DFT results

1. In-Ga-Zn oxide (amorphous, 1:3:6 metal atomic ratio), O atom (neighbours Zn at 1.90 Å (which has 4 O), Zn at 1.91 Å (4 O), In at 2.00 Å (4 O); 3.73 Å from the defect) at an O vacancy (charge +2; the missing O was bonded to 1 Ga and 2 Zn; nearest metals Ga at 1.8 Å, Zn at 2.6 Å, Zn at 3.0 Å, Zn at 3.3 Å and Zn at 3.5 Å), broadening of 1 eV, energy axis shifted so the ZnO peak matches experiment: LAK with a full core hole on r²SCAN geometries (remark: such values missed their lab check; a learned potential made the glass; includes a lasting rearrangement of the glass) O K-edge absorption onset at a cross section of 0.25 Mb 531.25 eV, O K-edge absorption centroid position in the 528–548 eV window 538.32 eV, photon energy of the 1st of 3 absorption maxima at the oxygen K edge 536.9 eV, position of the 2nd of 3 oxygen K-edge absorption peaks 543.6 eV, O K-edge absorption peak energy (3rd of 3 peaks) 546.2 eV
2. amorphous InGaZnO4, O atom (neighbours Ga at 1.93 Å (which has 5 O), Zn at 2.15 Å (4 O), In at 2.23 Å (6 O), In at 2.23 Å (4 O); 2.47 Å from the defect) at an O vacancy (charge +2; the missing O was bonded to 1 In, 1 Ga and 1 Zn; nearest metals Ga at 2.1 Å, Zn at 2.1 Å, In at 2.5 Å, Ga at 3.0 Å and Zn at 3.4 Å), broadening of 1 eV, energy axis shifted so the ZnO peak matches experiment: r²SCAN with half a core hole (remark: such values missed their lab check; a learned potential made the glass) O K-edge absorption onset at a cross section of 0.25 Mb 531.64 eV, O K-edge absorption centroid position in the 528–548 eV window 538.57 eV, photon energy of the 1st of 4 absorption maxima at the oxygen K edge 533.3 eV, position of the 2nd of 4 oxygen K-edge absorption peaks 535.3 eV, O K-edge absorption peak energy (3rd of 4 peaks) 539.9 eV, 4th peak energy in O K-XANES (of 4 peaks) 544.7 eV
3. amorphous Ga2O3, O atom (neighbours Ga at 1.83 Å (which has 4 O), Ga at 1.93 Å (4 O), Ga at 2.02 Å (5 O); 2.38 Å from the defect) at an O vacancy (charge 0; the missing O was bonded to 4 Ga; nearest metals Ga at 1.4 Å, Ga at 2.0 Å, Ga at 2.1 Å, Ga at 2.2 Å and Ga at 3.4 Å), 1 eV broadening, energy scale calibrated to ZnO's measured peak: r²SCAN with a full core hole (remark: such values missed their lab check; a learned potential made the glass) O K-edge absorption onset at a cross section of 0.25 Mb 532.39 eV, O K-edge absorption centroid position in the 528–548 eV window 538.77 eV, photon energy of the 1st of 2 absorption maxima at the oxygen K edge 534.0 eV, position of the 2nd of 2 oxygen K-edge absorption peaks 538.3 eV
4. amorphous In-Ga-Zn oxide (In:Ga:Zn = 3:1:1), hydroxyl's O at interstitial H (charge +1): r²SCAN with a full core hole (remark: such values missed their lab check; a learned potential made the glass; some sites include a lasting rearrangement of the glass) average oxygen K-edge X-ray absorption threshold of 16 sites, taken where the cross section reaches 0.25 Mb with 1 eV broadening and calibration against the measured peak of ZnO 533.24 eV, lowest O K-edge XAS onset energy among 16 sites (at a cross section of 0.25 Mb, broadened by 1 eV, aligned to the experimental ZnO peak) 532.61 eV, highest O K-edge XAS onset energy among 16 sites (at a cross section of 0.25 Mb, broadened by 1 eV, aligned to the experimental ZnO peak) 534.00 eV, SD (1σ) of the O K-edge XANES onset energy over 16 sites 0.37 eV, intensity-weighted mean energy of O K-edge absorption in the 528–548 eV range, averaged over 16 sites, with spectra broadened by 1 eV and calibrated to the measured peak of ZnO 539.22 eV, lowest of 16 site-resolved oxygen K-edge absorption centroids (taken from 528 to 548 eV, spectra broadened by 1 eV and calibrated to the experimental ZnO peak) 538.78 eV
5. amorphous In-Ga-Zn oxide (In:Ga:Zn = 2:1:1), O atom (of a hydroxyl; neighbours Ga at 1.89 Å (which has 4 O), Zn at 2.04 Å (5 O); H at 1.005 Å; 1.0 Å from the defect) at interstitial H (charge +1; as a hydroxyl; nearest metals Zn at 2.3 Å, Ga at 2.4 Å, Zn at 2.9 Å, Zn at 3.0 Å and In at 3.0 Å), 1 eV broadening, energy scale calibrated to ZnO's measured peak: LAK with a full core hole on r²SCAN geometries (remark: such values missed their lab check; a learned potential made the glass; the structure isn't a minimum in HSE06) O K-edge absorption onset at a cross section of 0.25 Mb 533.50 eV, O K-edge absorption centroid position in the 528–548 eV window 539.65 eV, photon energy of the 1st of 4 absorption maxima at the oxygen K edge 535.5 eV, position of the 2nd of 4 oxygen K-edge absorption peaks 538.4 eV, O K-edge absorption peak energy (3rd of 4 peaks) 539.9 eV, 4th peak energy in O K-XANES (of 4 peaks) 546.5 eV
6. amorphous indium-zinc oxide (1:1 In:Zn), O atom (neighbours Zn at 2.07 Å (which has 4 O), In at 2.13 Å (5 O), In at 2.14 Å (5 O), In at 2.14 Å (5 O); 2.26 Å from the defect) at an O vacancy (charge +2; the missing O was bonded to 4 In; nearest metals In at 2.3 Å, In at 2.3 Å, In at 2.3 Å, In at 2.5 Å and In at 3.3 Å), broadening of 1 eV, energy axis shifted so the ZnO peak matches experiment: r²SCAN with a full core hole (remark: such values missed their lab check; a learned potential made the glass; the structure isn't a minimum in HSE06; includes a lasting rearrangement of the glass) O K-edge absorption onset at a cross section of 0.25 Mb 531.52 eV, O K-edge absorption centroid position in the 528–548 eV window 538.33 eV, photon energy of the 1st of 2 absorption maxima at the oxygen K edge 533.7 eV, position of the 2nd of 2 oxygen K-edge absorption peaks 539.7 eV
7. In-Ga-Zn oxide (amorphous, 2:1:2 metal atomic ratio), O atom (neighbours Zn at 2.00 Å (which has 4 O), Zn at 2.03 Å (4 O), In at 2.08 Å (4 O), In at 2.20 Å (5 O); 2.93 Å from the defect) at an O vacancy (charge 0; the missing O was bonded to 2 In and 2 Zn; nearest metals Zn at 1.8 Å, In at 1.9 Å, Zn at 2.2 Å, In at 2.5 Å and In at 2.9 Å), broadening of 1 eV, energy axis shifted so the ZnO peak matches experiment: r²SCAN with half a core hole (remark: such values missed their lab check; a learned potential made the glass; it may ionize in a larger cell) O K-edge absorption onset at a cross section of 0.25 Mb 531.75 eV, O K-edge absorption centroid position in the 528–548 eV window 538.68 eV, photon energy of the 1st of 4 absorption maxima at the oxygen K edge 533.3 eV, position of the 2nd of 4 oxygen K-edge absorption peaks 536.9 eV, O K-edge absorption peak energy (3rd of 4 peaks) 542.8 eV, 4th peak energy in O K-XANES (of 4 peaks) 547.1 eV
8. amorphous In-Zn oxide (In:Zn = 1:3), O atom (neighbours Zn at 1.95 Å (which has 4 O), Zn at 2.12 Å (4 O), In at 2.13 Å (5 O), In at 2.15 Å (5 O)), defect-free, quenched sample 3, 1 eV broadening, energy scale calibrated to ZnO's measured peak: r²SCAN with half a core hole (remark: such values missed their lab check; a learned potential made the glass) O K-edge absorption onset at a cross section of 0.25 Mb 531.49 eV, O K-edge absorption centroid position in the 528–548 eV window 538.72 eV, photon energy of the 1st of 3 absorption maxima at the oxygen K edge 535.2 eV, position of the 2nd of 3 oxygen K-edge absorption peaks 537.1 eV, O K-edge absorption peak energy (3rd of 3 peaks) 544.4 eV
9. amorphous indium-gallium oxide (3:1 In:Ga), O atom (neighbours Ga at 1.86 Å (which has 4 O), Ga at 1.88 Å (4 O), In at 2.43 Å (6 O)), no defects, quench #2, broadening = 1 eV, energy calibrated to expt. ZnO peak: LAK with a full core hole on r²SCAN geometries (remark: such values missed their lab check; a learned potential made the glass) O K-edge absorption onset at a cross section of 0.25 Mb 531.86 eV, O K-edge absorption centroid position in the 528–548 eV window 538.27 eV, photon energy of the 1st of 2 absorption maxima at the oxygen K edge 534.2 eV, position of the 2nd of 2 oxygen K-edge absorption peaks 539.1 eV
10. In-Ga-Zn oxide (amorphous, 1:2:1 metal atomic ratio), O atom (neighbours Ga at 1.82 Å (which has 4 O), Zn at 1.92 Å (4 O), Zn at 1.93 Å (4 O)), no defects, quench no. 2, restructured to lower energy, spectral broadening 1 eV, energy calibration based on the experimental peak position of ZnO: r²SCAN with half a core hole (remark: such values missed their lab check; a learned potential made the glass) O K-edge absorption onset at a cross section of 0.25 Mb 532.33 eV, O K-edge absorption centroid position in the 528–548 eV window 539.20 eV, photon energy of the 1st of 4 absorption maxima at the oxygen K edge 534.8 eV, position of the 2nd of 4 oxygen K-edge absorption peaks 537.2 eV, O K-edge absorption peak energy (3rd of 4 peaks) 540.6 eV, 4th peak energy in O K-XANES (of 4 peaks) 546.2 eV
11. amorphous In-Ga-Zn oxide (In:Ga:Zn = 10:1:1), O atom (of a hydroxyl; neighbours In at 2.29 Å (which has 6 O), In at 2.34 Å (6 O), In at 2.43 Å (6 O); H at 0.974 Å; 0.97 Å from the defect) at interstitial H (charge +1; as a hydroxyl; nearest metals In at 2.6 Å, In at 2.7 Å, In at 2.7 Å, Ga at 2.9 Å and In at 3.0 Å), 1 eV broadening, energy scale calibrated to ZnO's measured peak: r²SCAN with half a core hole (remark: such values missed their lab check; a learned potential made the glass) O K-edge absorption onset at a cross section of 0.25 Mb 533.45 eV, O K-edge absorption centroid position in the 528–548 eV window 539.49 eV, photon energy of the 1st of 2 absorption maxima at the oxygen K edge 536.6 eV, position of the 2nd of 2 oxygen K-edge absorption peaks 544.4 eV
12. In-Ga-Zn oxide (amorphous, 4:1:1 metal atomic ratio), O atom (neighbours Ga at 1.82 Å (which has 4 O), In at 2.06 Å (4 O), In at 2.08 Å (6 O)), no defects, quench #2, broadening = 1 eV, energy calibrated to expt. ZnO peak: r²SCAN with a full core hole (remark: such values missed their lab check; a learned potential made the glass) O K-edge absorption onset at a cross section of 0.25 Mb 532.19 eV, O K-edge absorption centroid position in the 528–548 eV window 538.59 eV, photon energy of the 1st of 3 absorption maxima at the oxygen K edge 534.5 eV, position of the 2nd of 3 oxygen K-edge absorption peaks 536.5 eV, O K-edge absorption peak energy (3rd of 3 peaks) 544.8 eV
13. In-Ga-Zn oxide (amorphous, 2:2:1 metal atomic ratio), O atom (of a hydroxyl; neighbours In at 2.22 Å (which has 5 O), In at 2.28 Å (6 O), In at 2.42 Å (5 O); H at 0.973 Å; 0.97 Å from the defect) at interstitial H (charge +1; as a hydroxyl; nearest metals In at 2.6 Å, In at 2.8 Å, In at 2.9 Å, In at 3.0 Å and Ga at 3.1 Å), broadening of 1 eV, energy axis shifted so the ZnO peak matches experiment: LAK with a full core hole on r²SCAN geometries (remark: such values missed their lab check; a learned potential made the glass) O K-edge absorption onset at a cross section of 0.25 Mb 533.16 eV, O K-edge absorption centroid position in the 528–548 eV window 539.04 eV, photon energy of the 1st of 3 absorption maxima at the oxygen K edge 535.7 eV, position of the 2nd of 3 oxygen K-edge absorption peaks 538.8 eV, O K-edge absorption peak energy (3rd of 3 peaks) 545.0 eV
14. amorphous In-Ga-Zn oxide (In:Ga:Zn = 4:2:3), O atom (of a hydroxyl; neighbours In at 2.08 Å (which has 6 O), In at 2.18 Å (5 O), Zn at 2.27 Å (5 O); H at 1.010 Å; 1.01 Å from the defect) at interstitial H (charge +1; as a hydroxyl; nearest metals Zn at 2.5 Å, Zn at 2.5 Å, In at 2.5 Å, Ga at 2.8 Å and Ga at 2.8 Å), 1 eV broadening, energy scale calibrated to ZnO's measured peak: LAK with a full core hole on r²SCAN geometries (remark: such values missed their lab check; a learned potential made the glass) O K-edge absorption onset at a cross section of 0.25 Mb 532.60 eV, O K-edge absorption centroid position in the 528–548 eV window 539.72 eV, photon energy of the 1st of 3 absorption maxima at the oxygen K edge 533.4 eV, position of the 2nd of 3 oxygen K-edge absorption peaks 536.7 eV, O K-edge absorption peak energy (3rd of 3 peaks) 540.1 eV
15. amorphous indium-gallium oxide (1:1 In:Ga), O atom (neighbours Ga at 1.89 Å (which has 4 O), Ga at 2.09 Å (5 O), In at 2.16 Å (6 O), In at 2.21 Å (5 O)), no defects, quench #3, broadening = 1 eV, energy calibrated to expt. ZnO peak: LAK with a full core hole on r²SCAN geometries (remark: such values missed their lab check; a learned potential made the glass) O K-edge absorption onset at a cross section of 0.25 Mb 532.27 eV, O K-edge absorption centroid position in the 528–548 eV window 538.74 eV, photon energy of the 1st of 4 absorption maxima at the oxygen K edge 534.5 eV, position of the 2nd of 4 oxygen K-edge absorption peaks 537.3 eV, O K-edge absorption peak energy (3rd of 4 peaks) 539.9 eV, 4th peak energy in O K-XANES (of 4 peaks) 545.1 eV
16. In-Ga-Zn oxide (amorphous, 1:3:2 metal atomic ratio), O atom (neighbours Ga at 1.88 Å (which has 4 O), Ga at 1.93 Å (5 O), Zn at 1.93 Å (4 O)), no defects, quench #1, broadening = 1 eV, energy calibrated to expt. ZnO peak: r²SCAN with half a core hole (remark: such values missed their lab check; a learned potential made the glass) O K-edge absorption onset at a cross section of 0.25 Mb 532.79 eV, O K-edge absorption centroid position in the 528–548 eV window 538.97 eV, photon energy of the 1st of 2 absorption maxima at the oxygen K edge 535.6 eV, position of the 2nd of 2 oxygen K-edge absorption peaks 541.8 eV
17. In-Ga-Zn oxide (amorphous, 5:1:6 metal atomic ratio), O atom (neighbours Zn at 1.98 Å (which has 4 O), In at 2.10 Å (6 O), In at 2.15 Å (6 O), In at 2.28 Å (6 O)), no defects, quench #3, broadening = 1 eV, energy calibrated to expt. ZnO peak: r²SCAN with half a core hole (remark: such values missed their lab check; a learned potential made the glass) O K-edge absorption onset at a cross section of 0.25 Mb 531.43 eV, O K-edge absorption centroid position in the 528–548 eV window 538.55 eV, photon energy of the 1st of 4 absorption maxima at the oxygen K edge 534.2 eV, position of the 2nd of 4 oxygen K-edge absorption peaks 537.4 eV, O K-edge absorption peak energy (3rd of 4 peaks) 540.4 eV, 4th peak energy in O K-XANES (of 4 peaks) 544.2 eV
18. amorphous In-Ga-Zn oxide (In:Ga:Zn = 1:1:2), O atom (neighbours Ga at 1.83 Å (which has 4 O), Zn at 1.87 Å (4 O), Zn at 1.93 Å (4 O)), defect-free, quenched sample 4, 1 eV broadening, energy scale calibrated to ZnO's measured peak: r²SCAN with a full core hole (remark: such values missed their lab check; a learned potential made the glass) O K-edge absorption onset at a cross section of 0.25 Mb 532.25 eV, O K-edge absorption centroid position in the 528–548 eV window 538.52 eV, photon energy of the 1st of 2 absorption maxima at the oxygen K edge 535.5 eV, position of the 2nd of 2 oxygen K-edge absorption peaks 539.8 eV
19. In-Ga-Zn oxide (amorphous, 3:1:2 metal atomic ratio), O atom (of a hydroxyl; neighbours In at 2.13 Å (which has 5 O), In at 2.16 Å (6 O); H at 0.973 Å; 0.97 Å from the defect) at interstitial H (charge +1; as a hydroxyl; nearest metals In at 2.6 Å, In at 2.7 Å, Ga at 2.9 Å, In at 3.0 Å and Ga at 3.1 Å), broadening of 1 eV, energy axis shifted so the ZnO peak matches experiment: LAK with a full core hole on r²SCAN geometries (remark: such values missed their lab check; a learned potential made the glass) O K-edge absorption onset at a cross section of 0.25 Mb 533.57 eV, O K-edge absorption centroid position in the 528–548 eV window 539.03 eV, oxygen K-shell absorption peak energy Ep (only peak) 536.8 eV
20. amorphous In2O3, O atom (neighbours In at 2.06 Å (which has 5 O), In at 2.15 Å (6 O), In at 2.17 Å (5 O)), no defects, quench #4, broadening = 1 eV, energy calibrated to expt. ZnO peak: r²SCAN with half a core hole (remark: such values missed their lab check; a learned potential made the glass) O K-edge absorption onset at a cross section of 0.25 Mb 530.44 eV, O K-edge absorption centroid position in the 528–548 eV window 538.42 eV, photon energy of the 1st of 3 absorption maxima at the oxygen K edge 532.7 eV, position of the 2nd of 3 oxygen K-edge absorption peaks 537.6 eV, O K-edge absorption peak energy (3rd of 3 peaks) 541.6 eV